Calculated properties

InCdNaBr6 [P312, No. 149] by r2SCAN+rVV10 => average electron effective mass 0.41 m_e
Mo3Zn2O8 [P6_3mc, No. 186] by r2SCAN+U => average electron effective mass 8.70 m_e
Mg2SnSiAs4 [I-4] by r2SCAN+rVV10 => average electron effective mass 0.24 m_e
C12H14MgN4O10 [P-1, No. 2] by r2SCAN+rVV10 => average electron effective mass 4.50 m_e
BeCaKCl5 [C2/c, No. 15] by r2SCAN+rVV10 => average electron effective mass 0.66 m_e
LaAuOSe [Cmme] by DFT (r2SCAN) => average electron effective mass 0.95 m_e
VAgTl2Cl6 [C2/m, No. 12] by r2SCAN+U+rVV10 => average electron effective mass 9.80 m_e
C14H15N5O4 [P-1, No. 2] by r2SCAN+rVV10 => average electron effective mass 18.00 m_e
TiFe2Ba3O9 [P6_3mc, No. 186] by r2SCAN+U => average electron effective mass 2.10 m_e
Rb6CdF8 [Fm-3m] by DFT (r2SCAN) => average electron effective mass 0.57 m_e
NpPb2K3S6 [C2/m, No. 12] by r2SCAN+rVV10 => average electron effective mass 12.00 m_e
ScCoCsSe3 [Cmcm, No. 63] by r2SCAN+rVV10 => average electron effective mass 2.20 m_e